Calculated properties

We ran DFT (r2SCAN) on Au2CdSiTe4 [No. 121] and found that its shear modulus (Hill average) is 16.14 GPa, its Young's modulus (Hill average) is 43.93 GPa, its elastic constant C11 is 67.26 GPa, its elastic constant C12 is 46.11 GPa, its elastic constant C13 is 45.65 GPa and its elastic constant C33 is 63.06 GPa.